## YTiSbO6 [P-31c]
r2SCAN shifted to the HSE06 gap results
refractive index n (λ → ∞): 2.00
high-frequency dielectric constant: 3.99
index of refraction at 589 nm: 2.04
Δn (long-wavelength limit): 0.095
optical birefringence at 589 nm: 0.104
constringence: 31

## Fe4Rh2Ir3 [C2/m]
r2SCAN results
E_f: -0.1 eV/atom

## RbCuMgSe2 [Cmme]
r2SCAN+rVV10 results
E_f: -1.1 eV/atom

## Ba2ZnUO6 [Fm-3m]
r2SCAN shifted to the HSE06 gap+SOC results
E_onset (direct absorption, α = 10/μm): 4.92 eV
coefficient of direct absorption for 589 nm light: 0.00 per μm
theoretical maximum power conversion efficiency of a 0.5 μm thick solar cell from direct absorption: 0.5 %